First-principles data

| Formula | Symmetry | System | Method | Remark | Defect formation energy [eV] |
|---|---|---|---|---|---|
| ordered Sn0.4375Si0.0625Ge0.5 | P1 | neutral Si antisite on the Sn site (site 1 of 7), 32-atom supercell, referenced to the pure elements | SG4 | doubtful: it includes the strain energy of another functional's geometry | 0.42 |
| ordered TaWSe3.5Te0.5 | Pm | neutral Se self-interstitial, 24-atom supercell, referenced to the pure elements | optB88-vdW | doubtful: it includes the strain energy of another functional's geometry | 2.60 |
| ordered W0.625Mo0.375 | Pmm2 | neutral Mo vacancy (next to 2 Mo and 6 W), 32-atom supercell, W-rich conditions | hybrid DFT (HSE06) | doubtful: it includes the strain energy of another functional's geometry | 4.13 |
| Y4SiSbTe2 | P2/m | neutral Si-on-Te antisite (site 1 of 2), 32-atom cell, from the pure elements | PET-OMAD-S (machine-learned potential) | - | 1.58 |